alpha-Al2O3 [#167], O_{i}–O_{i} pair, charge +1, spin 1/2, about C1 symmetry, nucleus: Al with 5 O at 1.77 to 2.11 Å, 2.48 Å from the atom with the most spin by r2SCAN on HSE06 geometries (remark: the isotropic part lacks core polarization) -> isotropic ²⁷Al hyperfine coupling a -2.52 MHz, axial ²⁷Al hyperfine coupling b (A∥ = a + 2b) 0.79 MHz